Relaxed structures from a DFT study of the reaction Ge-S + H2S → Ge-SH + H-S of one molecule with one Ge-S bond in amorphous GeS2

They can include metastable forms, forms that only their symmetry keeps from distorting, and reference structures, such as a clean host or a free molecule. Many lattices were held, and may come from another functional. Learned potentials proposed many of the starting structures, and made any amorphous part.

A cell of the film with the gas or its products, at a minimum along the reaction's path (34 Ge, 2 H and 69 S atoms), relaxed in r2SCAN+rVV10:
105
Lattice="13.929 0.1517 0.3745 0.147 13.489 0.2666 0.3714 0.2651 14.7419" pbc="T T T"
S 8.187 0.348 0.276
Ge 8.821 6.27 0.481
Ge 6.29 1.281 0.707
S 1.329 10.787 0.761
S 12.025 2.137 1.045
S 3.122 2.869 0.984
S 10.078 7.806 1.515
S 4.758 5.824 1.663
Ge 2.711 6.698 1.776
S 13.192 8.383 2.158
S 8.39 4.992 2.272
Ge 0.966 9.456 2.517
S 1.111 0.747 2.619
Ge 12.836 1.063 2.849
S 6.048 1.878 2.842
S 1.361 5.219 2.754
S 11.925 5.041 2.885
S 11.869 12.629 2.897
Ge 10.055 6.23 3.104
S 2.896 8.479 3.093
S 7.267 8.852 3.303
Ge 13.441 6.559 3.401
S 4.938 11.743 4.073
S 8.225 12.443 4.173
S 6.107 7.508 4.341
S 10.779 9.826 4.327
Ge 6.265 13.526 4.324
S 3.217 2.955 4.426
S 0.563 10.606 4.388
Ge 6.891 10.698 4.496
Ge 1.484 1.591 4.653
Ge 12.353 11.353 4.665
S 12.11 1.793 4.854
S 9.665 6.738 5.241
S 13.617 3 5.531
S 13.373 7.201 5.532
Ge 11.367 8.135 5.63
S 2.265 13.264 6.039
S 5.908 0.977 6.082
S 5.545 4.69 6.123
Ge 3.502 3.827 6.446
Ge 6.257 8.113 6.522
S 7.246 10.082 6.619
S 11.998 12.343 6.65
S 1.987 5.453 6.692
Ge 3.889 0.494 6.907
S 4.114 8.586 7.014
S 9.565 3.9 7.818
S 11.324 8.543 7.811
Ge 3.098 6.892 7.997
S 7.445 6.927 8.018
S 3.285 2.32 8.072
Ge 11.635 10.719 8.149
Ge 6.093 5.176 8.225
S 4.592 12.166 8.317
S 8.251 0.483 8.854
S 1.464 7.917 9.128
Ge 8.467 2.631 9.299
S 12.692 4.381 9.3
S 11.863 0.56 9.373
S 4.322 5.74 9.431
S 9.848 10.985 9.411
S 6.429 3.453 9.584
S 13.454 10.619 9.552
Ge 10.532 4.561 9.723
Ge 3.091 11.805 9.921
S 1.549 13.467 9.994
Ge 10.062 13.034 10.288
S 1.71 4.513 10.408
S 9.825 6.57 10.359
Ge 2.568 9.408 10.381
Ge 13.505 12.637 10.374
S 4.591 8.645 10.795
S 9.714 2.997 11.101
Ge 13.502 4.607 11.363
S 7.463 10.037 11.6
S 4.292 12.227 11.793
S 3.718 2.185 12.108
Ge 5.305 10.263 12.14
S 13.086 6.64 12.171
Ge 10.865 6.772 12.326
S 1.373 9.718 12.276
S 12.836 2.686 12.373
Ge 2.689 4.148 12.359
S 10.122 13.039 12.446
H 0.497 12.515 12.698
S 13.133 12.349 12.788
S 4.329 5.558 12.855
S 10.64 8.912 12.886
H 12.711 13.629 12.914
Ge 8.496 9.32 13.477
Ge 7.932 12.74 13.47
S 10.307 5.219 13.825
S 1.106 4.427 13.939
S 1.368 0.641 14.142
S 7.472 7.438 14.144
Ge 2.652 9.545 14.133
Ge 3.451 1.519 14.2
Ge 14.016 2.624 14.274
S 6.803 3.508 14.346
S 4.866 9.845 14.28
S 2.142 7.442 14.564
Ge 4.903 4.556 14.783
S 8.543 10.934 14.92
S 5.152 13.574 15.089

A cell of the film with the gas or its products, at a minimum along the reaction's path (34 Ge, 2 H and 69 S atoms), relaxed in r2SCAN+rVV10:
105
Lattice="13.929 0.1517 0.3745 0.147 13.489 0.2666 0.3714 0.2651 14.7419" pbc="T T T"
S 8.148 0.348 0.358
S 4.742 13.309 0.408
Ge 8.831 6.286 0.516
Ge 6.245 1.283 0.765
S 1.364 10.762 0.807
S 3.081 2.864 1.022
S 12.017 2.167 1.059
S 10.089 7.816 1.556
S 4.745 5.799 1.731
Ge 2.701 6.673 1.885
S 13.189 8.383 2.216
S 8.384 5.012 2.306
Ge 0.963 9.454 2.578
S 1.091 0.729 2.655
Ge 12.819 1.073 2.849
S 1.334 5.205 2.849
S 6.013 1.899 2.897
S 11.852 12.636 2.9
S 11.907 5.051 2.956
Ge 10.042 6.249 3.153
S 2.879 8.466 3.19
S 7.275 8.898 3.353
Ge 13.423 6.566 3.476
S 4.928 11.761 4.123
S 10.756 9.846 4.342
S 8.21 12.493 4.252
S 6.099 7.556 4.374
S 0.535 10.629 4.43
Ge 6.237 13.554 4.386
S 3.185 2.943 4.466
Ge 6.889 10.738 4.554
Ge 1.445 1.584 4.69
Ge 12.323 11.378 4.681
S 12.073 1.8 4.85
S 9.636 6.771 5.285
S 13.578 2.995 5.552
S 13.338 7.232 5.599
Ge 11.333 8.175 5.672
S 5.504 4.712 6.135
S 2.219 13.269 6.108
S 5.864 0.988 6.151
Ge 3.466 3.84 6.476
Ge 6.24 8.147 6.561
S 1.957 5.474 6.717
S 7.228 10.115 6.679
S 11.922 12.388 6.651
Ge 3.839 0.516 6.971
S 4.091 8.603 7.04
S 9.563 3.974 7.803
S 11.277 8.61 7.85
Ge 3.077 6.904 8.021
S 7.42 6.942 8.044
S 3.23 2.351 8.115
Ge 6.064 5.191 8.235
Ge 11.639 10.779 8.181
S 4.557 12.213 8.416
S 8.294 0.532 8.813
S 1.455 7.943 9.158
Ge 8.476 2.684 9.274
S 12.697 4.435 9.306
S 11.877 0.633 9.368
S 4.304 5.755 9.454
S 13.542 10.718 9.469
S 6.419 3.456 9.567
S 9.932 11.039 9.562
Ge 10.534 4.627 9.71
Ge 3.07 11.84 10.029
S 1.54 13.503 10.201
Ge 10.076 13.141 10.324
S 1.705 4.516 10.435
S 9.834 6.63 10.381
Ge 2.587 9.416 10.404
Ge 13.49 12.699 10.393
S 4.628 8.675 10.778
S 9.712 3.064 11.079
Ge 13.493 4.586 11.387
S 7.479 10.05 11.642
S 4.278 12.21 11.903
S 3.726 2.185 12.154
S 13.093 6.625 12.207
Ge 5.318 10.251 12.181
S 12.825 2.654 12.348
Ge 10.88 6.772 12.347
S 1.417 9.564 12.344
Ge 2.679 4.14 12.387
S 10.085 13.317 12.479
H 12.203 11.298 12.633
H 14.165 11.518 12.828
S 13.05 12.345 12.755
S 4.308 5.561 12.899
S 10.662 8.909 12.941
Ge 8.516 9.344 13.519
Ge 7.938 12.779 13.511
S 10.293 5.229 13.847
S 1.082 4.394 13.953
S 1.337 0.606 14.13
Ge 3.404 1.506 14.239
S 7.483 7.471 14.195
Ge 2.688 9.489 14.216
Ge 13.992 2.586 14.259
S 4.902 9.77 14.315
S 6.771 3.504 14.398
S 2.139 7.404 14.672
Ge 4.869 4.55 14.829
S 8.632 10.975 14.933

A cell of the film after the reaction (34 Ge, 2 H and 69 S atoms), relaxed in r2SCAN+rVV10:
105
Lattice="13.929 0.1517 0.3745 0.147 13.489 0.2666 0.3714 0.2651 14.7419" pbc="T T T"
S 8.08 0.245 0.378
S 4.696 13.289 0.409
Ge 8.846 6.219 0.499
Ge 6.209 1.256 0.746
S 1.385 10.797 0.85
S 12.004 2.125 0.986
S 3.07 2.852 1.002
S 10.103 7.763 1.526
S 4.742 5.796 1.689
Ge 2.701 6.686 1.816
S 13.196 8.387 2.176
S 8.401 4.963 2.303
S 1.076 0.72 2.605
Ge 0.963 9.448 2.576
Ge 12.803 1.047 2.789
S 1.333 5.204 2.755
S 5.991 1.888 2.873
S 11.92 5.028 2.926
S 11.856 12.601 2.861
Ge 10.054 6.217 3.14
S 2.877 8.442 3.169
S 7.287 8.899 3.343
Ge 13.426 6.561 3.422
S 4.934 11.751 4.119
S 10.763 9.832 4.318
S 8.216 12.494 4.262
S 3.149 2.957 4.447
S 6.091 7.567 4.356
S 0.526 10.609 4.437
Ge 6.24 13.548 4.364
Ge 1.409 1.594 4.638
Ge 6.899 10.732 4.554
Ge 12.319 11.375 4.67
S 12.04 1.796 4.776
S 9.659 6.765 5.268
S 13.537 3 5.478
S 13.359 7.213 5.549
Ge 11.361 8.171 5.649
S 5.85 1.02 6.108
S 5.461 4.731 6.084
S 2.178 13.292 6.084
Ge 3.431 3.851 6.458
Ge 6.247 8.131 6.548
S 11.904 12.395 6.628
S 7.239 10.098 6.675
S 1.94 5.487 6.751
Ge 3.825 0.541 6.903
S 4.105 8.588 7.07
S 9.609 4.012 7.685
S 11.359 8.617 7.826
S 7.439 6.908 8.004
S 3.228 2.343 8.095
Ge 3.103 6.886 8.06
Ge 6.081 5.159 8.18
Ge 11.731 10.789 8.184
S 4.536 12.175 8.26
S 8.415 0.526 8.572
Ge 8.542 2.665 9.116
S 12.734 4.442 9.231
S 1.495 7.907 9.24
S 11.917 0.552 9.427
S 6.459 3.368 9.424
S 13.682 10.785 9.376
S 4.351 5.708 9.45
Ge 10.564 4.641 9.611
S 10.04 11.005 9.618
Ge 3.235 11.708 9.989
S 9.869 6.627 10.332
Ge 10.051 13.145 10.26
S 1.563 13.387 10.267
S 1.721 4.472 10.394
Ge 2.637 9.341 10.506
Ge 13.314 12.527 10.684
S 9.735 3.062 10.949
S 4.667 8.591 10.888
Ge 13.501 4.558 11.323
H 1.694 13.48 11.62
S 7.549 9.989 11.655
S 4.523 12.23 11.757
S 3.752 2.166 12.132
S 13.103 6.567 12.192
Ge 5.405 10.218 12.217
S 12.845 2.603 12.254
Ge 10.886 6.716 12.317
S 1.462 9.842 12.349
Ge 2.678 4.113 12.353
S 9.754 13.538 12.382
H 11.686 12.802 12.717
S 12.927 12.172 12.803
S 4.301 5.534 12.879
S 10.721 8.839 12.931
Ge 8.595 9.265 13.52
Ge 7.826 12.613 13.6
S 10.271 5.161 13.8
S 1.079 4.346 13.914
S 1.34 0.565 14.015
Ge 3.386 1.496 14.217
Ge 13.973 2.546 14.182
S 7.498 7.432 14.201
Ge 2.699 9.564 14.214
S 6.762 3.469 14.372
S 4.922 9.861 14.355
S 2.164 7.459 14.595
Ge 4.867 4.529 14.808
S 8.768 10.894 14.938

A cell of the film with the gas or its products, at a minimum along the reaction's path (34 Ge, 2 H and 69 S atoms), relaxed in r2SCAN+rVV10:
105
Lattice="13.929 0.1517 0.3745 0.147 13.489 0.2666 0.3714 0.2651 14.7419" pbc="T T T"
S 8.194 0.409 0.386
S 4.78 13.337 0.391
Ge 8.796 6.245 0.47
Ge 6.265 1.3 0.786
S 12.007 2.212 1.002
S 3.073 2.868 1.077
S 1.654 10.889 1.11
S 10.042 7.781 1.519
S 4.763 5.785 1.87
Ge 2.746 6.725 2.002
S 8.364 4.947 2.25
S 13.238 8.464 2.151
S 1.048 0.781 2.669
Ge 0.976 9.481 2.685
S 11.829 12.678 2.722
Ge 12.782 1.115 2.791
S 1.287 5.231 2.778
S 5.963 1.898 2.921
S 11.909 5.076 2.864
Ge 10.004 6.201 3.091
Ge 13.397 6.617 3.384
S 7.166 8.878 3.389
S 2.792 8.412 3.462
S 10.667 9.803 4.138
S 4.856 11.765 4.202
S 8.139 12.48 4.241
Ge 6.179 13.56 4.416
S 6.017 7.546 4.46
S 0.355 10.677 4.491
Ge 12.166 11.404 4.504
S 3.075 3.069 4.553
Ge 6.821 10.732 4.584
Ge 1.361 1.659 4.703
S 11.97 1.853 4.763
S 9.587 6.726 5.215
S 13.459 3.037 5.519
S 13.268 7.261 5.519
Ge 11.251 8.172 5.522
S 2.164 13.348 6.107
S 5.806 1.055 6.154
S 5.413 4.77 6.21
S 11.42 12.468 6.359
Ge 3.379 3.901 6.591
Ge 6.217 8.152 6.638
S 7.219 10.116 6.704
S 1.91 5.569 6.933
Ge 3.794 0.553 6.991
S 4.099 8.653 7.233
S 11.097 8.686 7.683
S 9.614 3.959 7.782
Ge 11.428 10.857 7.858
S 7.447 6.927 8.062
S 3.188 2.36 8.191
Ge 3.086 6.966 8.239
Ge 6.066 5.199 8.293
S 4.488 12.162 8.301
S 13.764 11.098 8.353
S 8.39 0.498 8.872
H 13.978 9.943 9.04
S 12.028 0.571 9.342
Ge 8.532 2.672 9.258
S 12.769 4.462 9.297
S 6.456 3.408 9.547
S 1.521 8.003 9.519
S 4.377 5.795 9.604
S 10.113 11.054 9.606
Ge 10.604 4.615 9.683
Ge 3.197 11.837 10.084
S 9.89 6.617 10.348
Ge 13.591 12.509 10.269
S 1.568 13.393 10.253
Ge 10.223 13.2 10.393
S 1.752 4.558 10.479
Ge 2.709 9.491 10.718
S 9.79 3.04 11.05
S 4.72 8.682 11.055
H 11.849 10.814 11.126
Ge 13.534 4.597 11.396
S 7.62 10.106 11.662
S 13.001 11.07 11.805
S 4.576 12.359 11.795
S 3.739 2.222 12.19
S 12.884 2.649 12.314
S 13.097 6.61 12.256
Ge 10.881 6.74 12.347
Ge 5.49 10.378 12.271
Ge 2.703 4.177 12.442
S 10.26 13.231 12.549
S 1.666 10.017 12.638
S 4.32 5.592 12.997
S 10.699 8.858 12.991
Ge 8.06 12.817 13.519
Ge 8.571 9.353 13.556
S 10.242 5.178 13.8
S 1.093 4.414 13.985
S 1.353 0.614 14.145
Ge 14.018 2.597 14.242
S 7.468 7.49 14.176
Ge 3.413 1.527 14.27
Ge 2.958 9.69 14.424
S 6.769 3.545 14.458
S 5.156 10.065 14.458
S 2.361 7.593 14.757
Ge 4.866 4.574 14.927
S 8.689 10.99 14.969

A cell of the film after the reaction (34 Ge, 2 H and 69 S atoms), relaxed in r2SCAN+rVV10:
105
Lattice="13.929 0.1517 0.3745 0.147 13.489 0.2666 0.3714 0.2651 14.7419" pbc="T T T"
S 8.088 0.281 0.404
S 4.7 13.331 0.444
Ge 8.851 6.236 0.483
Ge 6.216 1.291 0.776
S 1.384 10.796 0.825
S 12.013 2.179 1.017
S 3.077 2.895 1.03
S 10.125 7.764 1.513
S 4.757 5.822 1.731
Ge 2.72 6.713 1.872
S 13.197 8.403 2.223
S 8.422 4.957 2.275
S 1.09 0.736 2.619
Ge 0.979 9.476 2.571
Ge 12.821 1.086 2.799
S 6.019 1.926 2.905
S 1.358 5.246 2.857
S 11.847 12.649 2.85
S 11.951 5.041 2.974
Ge 10.066 6.212 3.117
S 2.888 8.491 3.203
S 7.318 8.938 3.331
Ge 13.44 6.589 3.481
S 4.97 11.782 4.125
S 6.117 7.604 4.334
S 10.736 9.871 4.299
S 8.245 12.535 4.288
S 3.168 2.96 4.446
S 0.513 10.654 4.428
Ge 6.262 13.586 4.398
Ge 6.933 10.766 4.554
Ge 12.307 11.398 4.63
Ge 1.447 1.579 4.658
S 12.069 1.779 4.814
S 9.625 6.775 5.232
S 13.567 2.96 5.553
S 13.319 7.263 5.609
Ge 11.307 8.186 5.618
S 5.873 1.039 6.148
S 5.473 4.751 6.074
S 2.264 13.264 6.053
Ge 3.449 3.859 6.453
Ge 6.266 8.15 6.532
S 11.898 12.423 6.622
S 1.956 5.5 6.742
S 7.262 10.115 6.673
Ge 3.855 0.53 6.96
S 4.125 8.602 7.041
S 9.635 4.031 7.689
S 11.143 8.654 7.793
Ge 3.119 6.907 8.04
S 7.455 6.922 7.989
S 3.214 2.364 8.089
Ge 11.504 10.811 8.095
H 0.397 11.149 8.054
Ge 6.089 5.178 8.169
S 4.592 12.223 8.383
S 8.451 0.543 8.61
Ge 8.555 2.695 9.12
S 1.517 7.964 9.19
S 12.751 4.476 9.252
S 11.957 0.599 9.407
S 6.466 3.381 9.408
S 4.364 5.738 9.443
S 13.547 10.765 9.395
Ge 10.581 4.664 9.618
S 10.038 11.048 9.712
Ge 3.141 11.82 10.032
S 1.584 13.454 10.044
S 9.867 6.648 10.333
Ge 10.104 13.221 10.312
S 1.736 4.532 10.425
Ge 2.661 9.409 10.467
Ge 13.492 12.752 10.732
S 4.692 8.652 10.823
S 9.739 3.092 10.957
Ge 13.516 4.598 11.349
S 7.535 10.043 11.669
S 4.398 12.236 11.864
S 3.748 2.208 12.166
S 13.105 6.621 12.191
Ge 5.374 10.257 12.203
S 12.84 2.661 12.293
Ge 10.89 6.75 12.316
S 1.463 9.73 12.343
Ge 2.688 4.156 12.386
S 9.832 13.557 12.437
S 12.983 12.114 12.747
H 11.716 12.686 12.668
S 4.311 5.583 12.909
S 10.701 8.873 12.933
Ge 8.573 9.303 13.529
Ge 7.834 12.669 13.611
S 10.278 5.184 13.784
S 1.077 4.395 13.936
S 1.337 0.609 14.087
Ge 3.381 1.534 14.245
Ge 13.992 2.583 14.211
S 7.495 7.458 14.208
Ge 2.706 9.54 14.205
S 4.926 9.803 14.336
S 6.769 3.505 14.4
S 2.154 7.45 14.662
Ge 4.873 4.567 14.833
S 8.754 10.931 14.95

A cell of the film after the gas was taken out (34 Ge and 68 S atoms), relaxed in r2SCAN+rVV10:
102
Lattice="13.929 0.1517 0.3745 0.147 13.489 0.2666 0.3714 0.2651 14.7419" pbc="T T T"
S 8.306 0.455 0.274
Ge 8.747 6.302 0.468
Ge 6.351 1.291 0.677
S 1.329 10.823 0.9
S 12.062 2.124 0.964
S 3.138 2.816 0.969
S 10.033 7.811 1.506
S 4.71 5.813 1.693
Ge 2.665 6.696 1.762
S 13.158 8.372 2.13
S 8.303 5.017 2.255
S 1.102 0.737 2.603
Ge 0.912 9.422 2.573
S 1.287 5.183 2.656
Ge 12.831 1.045 2.764
S 6.02 1.86 2.819
S 11.843 5.019 2.832
S 11.868 12.607 2.779
Ge 9.987 6.225 3.08
S 2.813 8.408 3.176
Ge 13.374 6.522 3.339
S 7.201 8.839 3.329
S 4.885 11.736 4.101
S 10.716 9.796 4.239
S 8.175 12.432 4.163
Ge 6.219 13.52 4.312
S 6.029 7.517 4.383
S 0.451 10.571 4.444
S 3.144 3.002 4.46
Ge 6.842 10.692 4.515
Ge 1.409 1.627 4.63
Ge 12.267 11.351 4.569
S 12.04 1.787 4.744
S 9.616 6.725 5.223
S 13.518 3.014 5.453
S 13.315 7.161 5.476
Ge 11.321 8.124 5.56
S 5.843 0.995 6.063
S 2.153 13.32 6.079
S 5.489 4.699 6.156
Ge 3.443 3.849 6.495
S 11.726 12.393 6.489
Ge 6.227 8.115 6.563
S 7.22 10.085 6.64
S 1.953 5.493 6.792
Ge 3.829 0.518 6.9
S 4.098 8.599 7.113
S 11.285 8.589 7.737
S 9.589 3.861 7.821
S 7.445 6.908 8.019
Ge 11.596 10.764 7.996
S 3.249 2.321 8.108
Ge 3.088 6.912 8.112
S 4.49 12.126 8.224
Ge 6.086 5.164 8.25
S 8.317 0.436 9.016
S 13.662 10.808 9.086
S 11.93 0.741 9.275
Ge 8.503 2.618 9.332
S 12.732 4.443 9.298
S 1.459 7.931 9.28
S 4.353 5.746 9.505
S 10.049 10.992 9.533
S 6.445 3.413 9.577
Ge 10.57 4.572 9.707
Ge 13.698 12.845 9.726
Ge 3.133 11.795 9.952
S 1.565 13.461 10.246
S 9.843 6.576 10.33
S 1.718 4.552 10.417
Ge 10.232 13.064 10.372
Ge 2.538 9.441 10.535
S 4.548 8.653 10.949
S 9.778 3.009 11.107
Ge 13.513 4.592 11.393
S 7.465 10.081 11.608
S 4.425 12.312 11.721
S 3.772 2.206 12.072
Ge 5.325 10.319 12.195
S 12.899 2.618 12.289
Ge 2.714 4.148 12.35
S 13.058 6.602 12.255
Ge 10.835 6.766 12.327
S 1.349 9.97 12.37
S 10.487 13.018 12.51
S 4.331 5.567 12.892
S 10.633 8.91 12.885
Ge 8.201 12.862 13.398
Ge 8.502 9.373 13.483
S 10.182 5.226 13.799
S 1.125 4.366 13.919
S 1.431 0.571 14.05
Ge 3.491 1.49 14.153
Ge 14.067 2.539 14.196
S 7.408 7.54 14.183
Ge 2.629 9.643 14.196
S 4.844 10.003 14.343
S 6.827 3.551 14.371
S 2.159 7.511 14.534
Ge 4.899 4.544 14.805
S 8.591 11.02 14.89
S 5.261 13.578 14.981

A cell of the film with the gas or its products, at a minimum along the reaction's path (34 Ge, 2 H and 69 S atoms), relaxed in r2SCAN+rVV10:
105
Lattice="14.9965 0.2922 0.1177 0.3114 13.8391 -0.1146 0.1406 -0.1104 13.7035" pbc="T T T"
S 12.202 0.33 0.209
Ge 14.902 10.489 0.167
Ge 11.661 5.341 0.287
S 3.369 3.476 0.424
Ge 1.593 1.582 0.538
S 8.742 1.895 0.814
S 6.332 5.364 0.766
S 12.704 10.346 0.758
S 1.998 10.091 1.002
S 9.643 5.56 1.139
S 3.032 13.761 1.136
Ge 14.991 4.894 1.41
Ge 12.583 12.426 1.469
Ge 10.61 0.97 1.639
S 15.009 2.717 1.956
Ge 4.892 4.16 1.961
S 13.047 5.752 1.999
S 5.061 8.724 2.023
Ge 9.386 3.582 2.126
S 1.521 5.673 2.53
Ge 6.088 6.808 2.503
S 14.501 12.654 2.63
S 10.694 12.847 2.576
S 5.256 2.084 2.651
S 6.075 12.112 2.672
S 8.427 9.165 2.896
S 11.208 2.653 2.988
S 14.327 8.868 3.013
Ge 6.383 10.006 3.285
S 8.006 4.214 3.739
S 4.63 5.557 3.666
S 7.936 7.337 3.691
Ge 0.425 6.989 3.987
Ge 14.362 10.898 3.992
Ge 6.743 2.468 4.26
S 7.884 0.589 4.519
Ge 6.542 12.944 4.703
S 12.36 11.046 4.925
S 12.137 7.112 5.1
S 1.091 11.069 5.157
S 2.089 7.575 5.347
S 13.916 6.208 5.437
S 5.998 9.91 5.498
S 4.636 13.621 5.651
S 7.451 11.306 5.916
S 1.226 1.703 5.987
S 5.829 3.241 6.144
Ge 12.327 9.146 6.085
Ge 1.069 9.242 6.413
S 9.308 3.166 6.468
S 12.741 2.997 6.56
S 10.307 9.721 6.873
S 3.083 4.601 7.245
Ge 14.479 1.952 7.529
Ge 7.432 2.582 7.539
S 8.759 6.335 7.468
S 14.092 9.028 7.487
Ge 2.246 2.601 7.761
Ge 10.955 2.588 7.816
S 14.351 13.647 7.773
Ge 5.325 13.843 7.778
S 2.419 10.028 7.968
S 7.203 0.445 8.088
Ge 9.54 8.243 8.325
S 10.451 0.534 8.391
S 3.655 1.375 8.996
S 5.244 11.963 8.978
S 0.455 2.786 9.078
S 4.601 7.242 9.118
Ge 3.141 5.568 9.237
Ge 8.912 5.111 9.335
S 7.731 9.077 9.273
Ge 12.697 13.891 9.275
S 7.234 3.668 9.479
S 10.974 4.129 9.52
Ge 2.763 8.453 9.519
S 11.273 7.666 9.561
S 1.3 6.769 9.667
H 12.936 9.684 9.806
S 12.367 12.043 10.33
Ge 14.734 11.6 10.421
S 12.98 1.761 10.623
S 13.867 9.255 10.687
S 8.548 12.457 10.698
S 3.531 4.056 10.825
Ge 6.291 12.506 10.938
Ge 8.187 10.301 11.09
S 2.808 9.819 11.256
S 8.62 6.006 11.372
Ge 10.911 2.439 11.502
Ge 10.291 7.467 11.537
H 13.052 9.515 11.735
S 6.16 10.49 11.978
S 5.211 0.375 12.133
S 1.638 1.249 12.117
Ge 3.357 13.145 12.441
S 9.692 9.402 12.456
Ge 2.744 4.975 12.699
S 15.149 12.197 12.659
S 0.541 4.741 12.784
S 12.091 7.062 12.756
S 12.459 3.428 12.998
Ge 2.333 8.521 13.026
S 15.198 8.252 13.112
S 3.817 6.874 13.162

A cell of the film with the gas or its products, at a minimum along the reaction's path (34 Ge, 2 H and 69 S atoms), relaxed in r2SCAN+rVV10:
105
Lattice="14.9965 0.2922 0.1177 0.3114 13.8391 -0.1146 0.1406 -0.1104 13.7035" pbc="T T T"
S 12.132 0.286 0.214
Ge 11.711 5.366 0.255
Ge 14.871 10.411 0.277
S 3.412 3.488 0.439
Ge 1.649 1.56 0.558
S 8.722 1.958 0.807
S 6.386 5.376 0.763
S 12.632 10.308 0.791
S 9.705 5.596 1.145
S 2.012 10.07 1.073
S 3.117 13.755 1.146
Ge 15.034 4.856 1.418
Ge 12.506 12.386 1.489
Ge 10.548 0.958 1.639
S 5.169 8.79 1.923
S 15.06 2.68 1.974
Ge 4.916 4.223 1.971
S 13.077 5.693 1.995
Ge 9.42 3.62 2.13
Ge 6.15 6.866 2.462
S 1.523 5.651 2.574
S 6.153 12.177 2.615
S 10.603 12.839 2.573
S 5.246 2.163 2.728
S 14.412 12.64 2.667
S 8.508 9.217 2.901
S 11.211 2.626 2.98
S 14.274 8.836 3.023
Ge 6.456 10.068 3.227
S 4.664 5.664 3.642
S 7.983 7.392 3.682
S 8.055 4.279 3.753
Ge 0.359 6.946 4
Ge 14.252 10.866 4.002
Ge 6.771 2.555 4.295
S 7.911 0.669 4.517
Ge 6.578 13.007 4.656
S 12.208 10.983 4.841
S 12.019 7.037 4.955
S 0.956 11.014 5.204
S 13.792 6.163 5.388
S 1.967 7.524 5.428
S 6.021 9.971 5.432
S 4.665 13.679 5.599
S 7.468 11.365 5.875
S 1.265 1.546 6.002
Ge 12.171 9.063 5.97
S 5.889 3.315 6.205
Ge 0.867 9.172 6.441
S 12.796 2.886 6.498
S 9.361 3.176 6.461
S 10.173 9.659 6.808
S 2.985 4.543 7.232
S 13.856 8.982 7.435
Ge 14.5 1.821 7.502
S 8.96 6.293 7.516
Ge 7.494 2.584 7.561
S 14.278 13.524 7.734
Ge 5.346 13.837 7.734
Ge 2.246 2.515 7.772
Ge 11.016 2.588 7.784
S 7.226 0.436 8.069
S 2.118 9.98 8.078
S 10.447 0.564 8.428
Ge 9.543 8.258 8.394
S 5.237 11.934 8.894
S 3.727 1.384 8.997
S 4.448 7.256 9.039
S 0.441 2.622 9.086
Ge 3.068 5.518 9.23
S 7.677 8.969 9.328
H 12.235 11.235 9.263
Ge 12.695 13.881 9.262
Ge 9.063 5.073 9.37
S 7.407 3.605 9.54
S 11.141 4.115 9.496
Ge 2.592 8.383 9.576
S 11.33 8.034 9.663
S 1.21 6.645 9.769
S 12.317 11.999 10.373
S 14.266 9.426 10.486
Ge 15.134 11.55 10.566
S 8.525 12.355 10.662
S 13.022 1.582 10.755
S 3.59 4.044 10.825
Ge 6.266 12.46 10.869
Ge 8.113 10.218 11.135
S 2.777 9.771 11.303
S 8.789 5.953 11.397
Ge 10.949 2.452 11.498
Ge 10.355 7.533 11.582
H 13.533 9.503 11.608
S 6.071 10.479 11.959
S 5.214 0.346 12.06
S 1.671 1.218 12.139
Ge 3.383 13.114 12.457
S 9.51 9.315 12.615
Ge 2.782 4.963 12.693
S 12.183 7.087 12.736
S 0.581 4.702 12.794
S 15.125 12.151 12.805
S 12.488 3.423 12.994
Ge 2.306 8.486 13.113
S 3.835 6.87 13.158
S 15.201 8.162 13.28
